Computed values

DFT-PBEsol gives Ir3Si (I4/mcm, #140) (remark: without LO-TO splitting) a highest phonon wavenumber at q = 0 (without LO–TO splitting) of 436 cm-1.
SG4 gives ordered AlAs0.2Sb0.8 (R3m, #160) an average volume per atom of 27.8 A^3/atom.
DFT-r2SCAN gives TiV2C2 (R-3m, #166) (remark: without LO-TO splitting) a highest phonon wavenumber at q = 0 (without LO–TO splitting) of 671 cm-1.
DFT (LDA) predicts that ScMn2Si2 (I4/mmm) (on the lattice of ErMn2Si2) has an average DOS within approximately ±0.2 eV of the Fermi level of 0.618 states/eV per atom, a spin polarization near EF of 3.60 % and a maximum spin magnetic moment on a single atom of 1.678 Bohr magnetons.
DFT-PBEsol predicts that ordered Ba0.5Sr0.5ZnSn (P-3m1, #164) has a lowest Γ-point phonon frequency excluding acoustic modes (imaginary reported as negative) of 53.15 cm-1.
GW (G0W0 from HSE06) predicts that ordered PbHg2Se1.5S1.5 (P1, #1) (+3% biaxial strain in the (001) plane) has a computed lowest direct bandgap of 2.365 eV.
DFT-HSE06 predicts that Ba2AuCu (Amm2, #38) (on the lattice of Ca2AuCu) has an average DOS within approximately ±0.2 eV of the Fermi level of 0.669 states/eV per atom and an average Fermi velocity of 4.597 10⁵ m/s.
HSE06+D3(BJ) predicts that ordered BiPTe2I1.5Br0.5 (Cm, #8) has an average electron effective mass of 0.31 m₀.
DFT-HSE06 gives NbNi (P4/nmm, #129) an average DOS within approximately ±0.2 eV of the Fermi level of 0.476 states/eV per atom, an average Fermi velocity of 4.893 10⁵ m/s, a G_VRH of 75.59 GPa, a Young's modulus (Voigt–Reuss–Hill average) of 202.5 GPa, a C11 of 274.9 GPa and a C12 of 188.4 GPa. In the lab, NbNi (amorphous) shows a Young's modulus of 132 GPa (298 K).
DFT-PBEsol predicts that V3PtB4 (Pmmm) has a computed band gap of 0.00 eV.
DFT (LDA) gives RbK2NbO4 (I-42m, #121) (remark: doubtful: it includes the strain energy of another functional's geometry) an E_f of -2.36 eV atom⁻¹.
DFT-r2SCAN predicts that BaPt4Cd (F-43m, #216) (-1% biaxial strain in the (001) plane) has an average volume per atom of 19.4 A^3/atom.
r2SCAN-L gives Au2AgZn (P4/mmm, #123) an average DOS within approximately ±0.2 eV of the Fermi level of 0.267 states/eV per atom and an average Fermi velocity of 11.57 10⁵ m/s.
DFT-HSE06 gives ScAl2N3 (I-4m2, #119) (+1% uniaxial strain along [001]) a computed band gap of 3.60 eV.
DFT-PBEsol predicts that RbO2Cl (Cmcm) (+0.5% biaxial strain in the (001) plane) has an E(ε) − E(0) of 0.111 meV atom⁻¹ and an average of the two in-plane principal stresses (tension taken as positive) of 0.180 GPa.
GW (G0W0 from r2SCAN) predicts that SrCaPb2TeSeS2 (Pm) has a computed band gap of 2.40 eV.
MACE-MPA-0 (machine-learned potential) gives SrMg2P2O8 (P-3, #147) an average volume per atom of 14.8 A^3/atom.
LAK gives AgSnF6 (P-1) (+3% biaxial strain in the (001) plane) a computed band gap of 0.00 eV.
DFT-HSE06 gives beta-Sn (I41/amd) (-3% uniaxial strain along [110]) an average DOS within approximately ±0.2 eV of the Fermi level of 0.412 states/eV per atom and an average Fermi velocity of 14.20 10⁵ m/s.
DFT-PBEsol gives K3F2Cl (P-3m1, #164) a lowest Γ-point phonon frequency excluding acoustic modes (imaginary reported as negative) of 82.36 cm-1, a relative permittivity εr (electronic contribution, averaged over directions) of 2.203, an orientationally averaged refractive index in the long-wavelength limit of 1.484 and an extraordinary minus ordinary refractive index of -0.005.
DFT-r2SCAN gives Ga5P3Sb2 (R3m) (+3% biaxial strain in the (11-20) plane) (remark: without LO-TO splitting) a highest phonon wavenumber at q = 0 (without LO–TO splitting) of 340 cm-1.
DFT-r2SCAN predicts that ZrSnS4 (I-4, #82) has a lowest Γ-point phonon frequency excluding acoustic modes (imaginary reported as negative) of 68.47 cm-1.
DFT-HSE06 gives RbBiCl3F (Cm, #8) (remark: without LO-TO splitting) a highest phonon wavenumber at q = 0 (without LO–TO splitting) of 272 cm-1.
DFT-HSE06 gives N2H8AtCl (F-43m, #216) (at 6 GPa) a computed band gap of 5.39 eV.
r2SCAN+SOC gives In2AlAs2Sb (P3m1, #156) an average volume per atom of 28.7 A^3/atom.
DFT-r2SCAN predicts that ordered MgS0.5Se0.5 (I-42d, #122) (-2% biaxial strain in the (001) plane) has an E(ε) − E(0) of 3.380 meV atom⁻¹ and an average of the two in-plane principal stresses (tension taken as positive) of -1.127 GPa.
DFT-r2SCAN predicts that Ta2NbCN2 (Pm, #6) (+4.5% shear strain between [100] and [010]) (remark: without LO-TO splitting) has a highest phonon wavenumber at q = 0 (without LO–TO splitting) of 735 cm-1.
DFT-HSE06 predicts that Mg2AgHg3 (R-3m) has an average volume per atom of 21.9 A^3/atom.
DFT-HSE06 predicts that CsAuZnTe2 (Cmme) has an E_f of -0.72 eV atom⁻¹.
CAM-B3LYP gives Rb2HfBr4I2 (C2/m) a computed band gap of 6.86 eV.
DFT-r2SCAN gives BaZnAg3 (I4mm, #107) (remark: without LO-TO splitting) a highest phonon wavenumber at q = 0 (without LO–TO splitting) of 155 cm-1.
WC gives ScPtSn (F-43m) an average DOS within approximately ±0.2 eV of the Fermi level of 0.902 states/eV per atom and an average Fermi velocity of 3.506 10⁵ m/s.